When Cu2GeSTe2 in Imm2 is calculated with r2SCAN+D3(BJ)-ATM+SOC, the DOS within ~0.2 eV of EF is 0.230 states/eV per atom. When Ta2ZnGa3 in R-3m is calculated with PET-MAD-S 1.6 (machine-learned potential), the isotropic shear modulus μ (Hill approximation) is 95.91 GPa, the modulus of elasticity (Hill average) is 240.8 GPa, the elastic tensor component C11 is 283.3 GPa, the elastic tensor component C12 is 94.23 GPa, the elastic tensor component C13 is 97.19 GPa and the elastic tensor component C33 is 338.0 GPa.